Calculated properties

* Hf6NiTe2 (P31m), neutral Hf vacancy (V_Hf) (11-fold site), 27-atom cell, chemical potentials of the pure elements: PBEsol defect formation enthalpy ΔHf 1.5 eV
* Ge7Si2Sn5 (R3m), neutral Ge vacancy (V_Ge) (site 2 of 7), 42-atom cell, chemical potentials of the pure elements: PBEsol (remark: doubtful: a label or description may not fit the structure that was computed) defect formation enthalpy ΔHf 0.1 eV
* titanium trisulfide (P21/m), I incorporated on the S sublattice (I_S) (site 1 of 3), with 8.33% iodine: HSE06+D3(BJ) computed energy of the lowest unoccupied state relative to the highest occupied state 0.000 eV
* SSeZr (P2/m), two-dimensional (2D) nanosheet, 3 ML: r²SCAN+D3(BJ) electron effective mass m* 0.43 m_0
* Cs2SnTe4Zn (I-42m), (1 0 0) surface, t_film = 18.0 Å: HSE06 average nearest-neighbor distance 2.977 Å, slab thickness between the outermost nuclei 16.75 Å, minimum atomic pair distance r_min 2.710 Å
* Ag3Al5 (P1), neutral Al vacancy (V_Al) (site 5 of 5), Ag-rich environment, 32 atoms per supercell: r²SCAN-L (remark: doubtful: it includes the strain energy of another functional's geometry) defect formation enthalpy ΔHf 0.8 eV
* CGe3Si4 (I-42m), (1 0 0) surface, t_film = 5.2 Å: PBEsol E_surf 1.2 J/m^2
* CuGaHfSc (F-43m), neutral Ga-on-Sc antisite defect (Ga_Sc), 32-atom cell, chemical potentials of the pure elements: HSE06 (remark: doubtful: it includes the strain energy of another functional's geometry) defect formation enthalpy ΔHf 0.9 eV
* lanthanum diselenide (Pma2): r2SCAN unit cell dimension a 8.523 Å, cell parameter along the b axis 4.280 Å, lattice parameter c 8.649 Å
* Al4ScTi2 (I4/mmm), neutral interstitial H atom (H_i), 28-atom cell, chemical potentials of the pure elements: vdW-DF2 (remark: doubtful: it includes the strain energy of another functional's geometry) defect formation enthalpy ΔHf -0.2 eV
* AlGaSe3 (Cmc21): PET-OMAD-S+D3(BJ) (machine-learned potential) volume 22 Å3/atom
* Ge2MgO6Sn (R3), two-dimensional (2D) nanosheet, number of layers: 1: HSE06 (remark: doubtful: it includes the strain energy of another functional's geometry) E_f -1.8 eV atom⁻¹
* SrCaAl4Po8 (P422): r2SCAN electron effective mass m* 0.25 m_0
* Ga3InP3Sb (Pm), neutral Ga vacancy (V_Ga) (next to 4 P), 32-atom cell, chemical potentials of the pure elements: PBEsol defect formation enthalpy ΔHf 3.4 eV
* Al5As2In3P6 (Pm), Hf incorporated on the In sublattice (Hf_In) (site 2 of 3), 1 out of 6: LDA computed maximum bandgap in the neighbourhood of the Fermi energy 1.124 eV, computed energy of the lowest unoccupied state relative to the highest occupied state 0.000 eV
* Au4CaPd2 (I4/mmm): r²SCAN+SOC computed band-gap energy 0.0 eV